Computed values

crystal  space group  case  method  remark  result
Sn2GeC  I212121  +1.2% biaxial strain in the (001) plane  PBEsol  -  volume per atom 21 Å³ per atom
pyrite-type ZnS2  -  -  PBEsol  without LO-TO splitting  highest optical phonon frequency at Γ 480 cm⁻¹
GeSi3  P-4m2, No. 115  -1.5% isotropic strain within the (001) plane  PBE  -  volume per atom 21 Å³ per atom
β-NiAl  -  +1.6% isotropic strain within the (111) plane  PBE  -  lowest q = 0 optical phonon frequency ν_opt (minus sign if imaginary) 270.7 cm⁻¹